CsTbS2 (R-3m) was studied in DFT (PBEsol), where its volume equals 28.3 Å^3/atom. Sc3CuPt (P2/m) ((1,1) superlattice) was studied in OFR2 (remark: doubtful: it includes the strain energy of another functional's geometry), where its heat of formation equals -0.59 eV atom⁻¹. Ac2H2ClFI2 (R3m) (2 + 2 superlattice) was studied in rVV10, where its computed energy gap equals 1.29 eV. Within GW (G0W0 from r²SCAN), tetragonal zirconium(IV) oxide is found to have a computed energy gap of 5.74 eV. In experiments on it, the band gap is 5.8 eV (tetragonal). Ti2Co4IrPt (P4/mmm) (1 + 1 superlattice) was studied in DFT (PBEsol), where its mean density of states in a window of roughly ±0.4 eV centred on EF equals 1.068 states/eV per atom. GaBiAl2O6 (R3) ((1,1) superlattice) was studied in mTASK, where its reciprocal of the direction-averaged inverse hole effective mass equals 1.738 mₑ. Within r2SCAN meta-GGA, A15 Ti3Au is found to have a length of lattice vector a of 5.087 Å, a ρ of 8.593 g cm⁻³, a mean NN distance of 2.618 Å and a mean nearest-neighbour (NN) distance of gold for a coordination number of 12 of 2.844 Å. Experiment gives it a = 5.096 Å (A15, X-ray diffraction). PdSn4 (Ccce) was studied in mBEEF, where its computed energy gap equals 0.00 eV. Within DFT (PBEsol), aluminium antimonide (P6_3/mmc) is found to have a mean density of states in a window of roughly ±0.4 eV centred on EF of 0.374 states/eV per atom. Within DFT-LDA, tetragonal germanium monophosphide (I4mm) is found to have a mean density of states in a window of roughly ±0.4 eV centred on EF of 0.215 states/eV per atom. Within PBEsol+SOC, ordered ZrIn0.5Al0.25Ga0.25 (Cmmm) ((1,1) superlattice) is found to have a mean density of states in a window of roughly ±0.4 eV centred on EF of 0.709 states/eV per atom. AgCuIn2 (P-6m2) was studied in optB86b-vdW (remark: doubtful: it includes the strain energy of another functional's geometry), where its heat of formation equals 0.10 eV atom⁻¹.